DFT results

Q: What does r2SCAN+U give for usovite-type V2MnCaBa2F14?
A: The ΔH_f is -3.7 eV per atom.

Task: estimate the r2SCAN result for Al2Sr3N4 (Pnna, orthorhombic).
Answer: C11 186 GPa, C12 53.9 GPa, C13 69.0 GPa, C22 210 GPa, C23 25.6 GPa and C33 159 GPa

Q: What does r2SCAN give for Ga2Zn3Au8 (Cmmm, orthorhombic)?
A: The imaginary part of the interband dielectric function at 3 eV is 5.6 and the imaginary part of the interband dielectric function at 5 eV is 4.0.

Task: estimate the r2SCAN result for Sn5Co6Dy3 (Immm, orthorhombic).
Answer: n(Sn 5p) per atom summed over filled states 3.0 and centroid of the occupied Sn 5p PDOS (E_F = 0) -3.18 eV